Simulation summary

formula & system & method & remark & highest filled level relative to the polar Pca21 phase's (aligned at the anions) [eV] & lowest empty level relative to the polar Pca21 phase's (aligned at the anions) [eV] \\
\hline
Mg-substituted Pbca Hf$_{0.25}$Zr$_{0.75}$O$_{2}$ (antipolar orthorhombic), Mg/(all cations) = 6.25%, compensating O vacancy site fraction = 3.12% & unstressed, disorder represented by a single Zr$_{23}$Hf$_{7}$Mg$_{2}$O$_{62}$ quasirandom cell & HSE06 on r2SCAN+rVV10 geometries & not checked against measurements & -0.09 & -0.03 \\
tetragonal (P42/nmc) Hf$_{0.5}$Zr$_{0.5}$O$_{2}$ co-doped with 6.25 at.% Ga and 6.25 at.% P (cation basis) & unstressed, disorder represented by a single Hf$_{14}$Zr$_{14}$Ga$_{2}$P$_{2}$O$_{64}$ quasirandom cell & HSE06 on r2SCAN+rVV10 geometries & not checked against measurements; the tetragonal cell is distorted, and is tetragonal only on average & -0.19 & 0.15 \\
La/H co-doped o-HfO$_{2}$ (nonpolar Pbcn, La on 3.12% of cation sites, H on 1.56% of anion sites) & unstressed, disorder represented by a single Hf$_{31}$LaO$_{63}$H quasirandom cell & HSE06 on r2SCAN+rVV10 geometries & not checked against measurements & -0.29 & 0.17 \\
monoclinic (P21/c) HfO2 with Y on 3.12% of the cation sites and V on 3.12% of the cation sites & stress-free, one quasi-random Hf30YVO64 cell & HSE06 on r2SCAN+rVV10 geometries & not checked against measurements & 0.01 & -0.14 \\
tetragonal (P42/nmc) Hf0.75Zr0.25O2 with Ti on 3.12% of the cation sites & stress-free, one quasi-random Hf23Zr8TiO64 cell & HSE06 on r2SCAN+rVV10 geometries & not checked against measurements & -0.16 & 0.40 \\
La-substituted Pbca Hf$_{0.75}$Zr$_{0.25}$O$_{2}$ (antipolar orthorhombic), La/(all cations) = 12.5%, compensating O vacancy site fraction = 3.12% & unstressed, disorder represented by a single Hf$_{21}$Zr$_{7}$La$_{4}$O$_{62}$ quasirandom cell & HSE06 on r2SCAN+rVV10 geometries & not checked against measurements & -0.07 & -0.14 \\
C-substituted t-phase HfO$_{2}$ (space group P42/nmc), 3.12% of anion sites C, 3.12% of O sites vacant for charge compensation & Hf$_{32}$C$_{2}$O$_{60}$ cell at its equilibrium lattice parameters & HSE06 on r2SCAN+rVV10 geometries & not checked against measurements; the tetragonal cell is distorted, and is tetragonal only on average & -1.69 & 0.26 \\
P42/nmc tetragonal Hf$_{0.75}$Zr$_{0.25}$O$_{2}$ containing 3.12% germanium on the metal sites & unstressed, disorder represented by a single Hf$_{23}$Zr$_{8}$GeO$_{64}$ quasirandom cell & HSE06 on r2SCAN+rVV10 geometries & not checked against measurements & -0.13 & 0.32 \\
P42/nmc tetragonal ZrO$_{2}$, Ho on 6.25% of cation sites, compensating O vacancies on 1.56% of O sites & unstressed, disorder represented by a single Zr$_{30}$Ho$_{2}$O$_{63}$ quasirandom cell & HSE06 on r2SCAN+rVV10 geometries & not checked against measurements; 4f levels left out & -0.12 & 0.69 \\
tetragonal (P42/nmc) ZrO2 with Al on 6.25% of the cation sites and compensating vacancies on 1.56% of the O sites, with the dopants filling adjacent cation planes in turn, normal to the polar phase's b axis & stress-free, Zr30Al2O63 cell & HSE06 on r2SCAN+rVV10 geometries & not checked against measurements & -0.06 & 0.29 \\
praseodymium-doped HfO$_{2}$, monoclinic P21/c polymorph, 6.25% cation-site substitution, 1.56% of O sites vacant as compensation & unstressed, disorder represented by a single Hf$_{30}$Pr$_{2}$O$_{63}$ quasirandom cell & HSE06 on r2SCAN+rVV10 geometries & not checked against measurements; 4f levels left out & 0.00 & 0.11 \\
tetragonal P42/nmc phase of HfO$_{2}$ with La on 6.25% of the cation sublattice, 1.56% of O sites vacant for charge compensation and a further 1.56% vacant without compensation & unstressed, disorder represented by a single Hf$_{30}$La$_{2}$O$_{62}$ quasirandom cell & HSE06 on r2SCAN+rVV10 geometries & not checked against measurements; the tetragonal cell is distorted, and is tetragonal only on average & -0.81 & 0.40 \\
tetragonal (P42/nmc) ZrO$_{2}$ co-doped with 3.12 at.% Si and 3.12 at.% Sn (cation basis) & unstressed, disorder represented by a single Zr$_{30}$SiSnO$_{64}$ quasirandom cell & HSE06 on r2SCAN+rVV10 geometries & not checked against measurements & -0.12 & 0.13 \\
calcium-doped Hf$_{0.75}$Zr$_{0.25}$O$_{2}$, monoclinic P21/c polymorph, 3.12% cation-site substitution, 1.56% of O sites vacant as compensation & unstressed, disorder represented by a single Hf$_{23}$Zr$_{8}$CaO$_{63}$ quasirandom cell & HSE06 on r2SCAN+rVV10 geometries & not checked against measurements & 0.03 & 0.24 \\
calcium-doped Hf$_{0.25}$Zr$_{0.75}$O$_{2}$, monoclinic P21/c polymorph, 6.25% cation-site substitution, 3.12% of O sites vacant as compensation & unstressed, disorder represented by a single Zr$_{23}$Hf$_{7}$Ca$_{2}$O$_{62}$ quasirandom cell & HSE06 on r2SCAN+rVV10 geometries & not checked against measurements & -0.01 & 0.14 \\
non-polar orthorhombic (Pbcn) Hf0.5Zr0.5O2 with Ba on 3.12% of the cation sites and W on 3.12% of the cation sites & stress-free, one quasi-random Hf15Zr15BaWO64 cell & HSE06 on r2SCAN+rVV10 geometries & not checked against measurements & -0.39 & 0.36 \\